DFT results

formula; symmetry; theory; remark; result
Ga₂₇As₂₆N; P1, no. 1; HSE; -; computed energy gap including spin-orbit interaction 0.96 eV
Al₁₈InAu₁₇S₃₆; Amm2, no. 38; B3LYP; -; "computed energy gap including spin-orbit interaction 1.51 eV; calculated density 5.73 g/cm3; energy above the convex hull of competing phases 74 meV/atom"
Y2Bi12PtRuO24; P-1; HSE; -; computed energy gap including spin-orbit interaction 2.11 eV
BaBi7V8O32; P1; HSE; -; computed energy gap including spin-orbit interaction 1.37 eV
W24N47F; C2; r2SCANh; -; "computed energy gap including spin-orbit interaction 0.98 eV; calculated density 5.81 g/cm3; energy above the convex hull of competing phases 223 meV/atom"
In₇AuY₈O₂₄; P1̄, no. 2; r2SCANh; -; "computed energy gap including spin-orbit interaction 2.73 eV; calculated density 6.71 g/cm3; energy above the convex hull of competing phases 75 meV/atom"
TaLi₆Sb₁₇O₄₈; C2, no. 5; HSE; -; "computed energy gap including spin-orbit interaction 2.53 eV; calculated density 6.34 g/cm3; energy above the convex hull of competing phases 38 meV/atom"
Sm₆Ge₂RuS₁₄; P3, no. 143; HSE; 4f levels left out; computed energy gap including spin-orbit interaction 2.22 eV